Simulation summary

a 4-atom Zn cluster adsorbed on Si(111) whose top Si atoms each carry one CH3 (lowest-energy isomer identified, without surface reaction) was studied in rev-vdW-DF2 (remark: the same calculation in r2SCAN+rVV10 missed its lab check; may include a change of the surface itself), where its E_detach (one atom to an isolated adatom) equals 0.38 eV. an adsorbed ruthenium cluster of 4 atoms on clean monoclinic WO3(001) (lowest-energy isomer identified, without surface reaction) was studied in DFT-PBEsol (remark: the same calculation in r2SCAN+rVV10 missed its lab check; an atom lies within the surface; the flat form isn't level), where its E_detach (one atom to an isolated adatom) equals 2.70 eV. Nb_5 on β-Si3N4(10-10) (4.5 NH2 nm⁻² and 4.5 NH nm⁻²) (lowest-energy isomer identified, without surface reaction) was studied in rev-vdW-DF2 (remark: the same calculation in r2SCAN+rVV10 missed its lab check; may include a change of the surface itself; rests on an intact structure that is metastable against reacting with the surface), where its E_detach (one atom to an isolated adatom) equals 4.27 eV. a 4-atom Re cluster on monolayer WS2 (lowest form found, unreacted with the surface) was studied in r²SCAN+rVV10 (remark: this method missed its lab check; the intact adatom is only metastable; rests on an intact structure that is metastable against reacting with the surface; the program warned about an electronic state), where its E_detach (one atom to an isolated adatom) equals 4.52 eV. Within RPBE, Mg5 cluster on Ta(110) (lowest-energy isomer identified, without surface reaction) (remark: the same calculation in r2SCAN+rVV10 missed its lab check; a larger cell may hold a lower, longer shape) is found to have an E_detach (one atom to an isolated adatom) of 0.06 eV. Within DFT-PBEsol, titanium cluster (n = 5) on a monolayer MoTe2 support (lowest-energy isomer identified, without surface reaction) (remark: the same calculation in r2SCAN+rVV10 missed its lab check; rests on an intact structure that is metastable against reacting with the surface) is found to have an E_detach (one atom to an isolated adatom) of 2.47 eV. indium cluster (n = 6) on a monolayer MoSe2 support (lowest-energy isomer identified, without surface reaction) was studied in r²SCAN+rVV10 (remark: this method missed its lab check; a larger cell may hold a lower, longer shape; the program warned about an electronic state), where its E_detach (one atom to an isolated adatom) equals 0.98 eV. Within RPBE, a 5-atom Zn cluster on bare ZrN(100) (lowest form found, unreacted with the surface) (remark: the same calculation in r2SCAN+rVV10 missed its lab check; a larger cell may hold a lower, longer shape; the program warned about an electronic state) is found to have an E_detach (one atom to an isolated adatom) of 0.38 eV.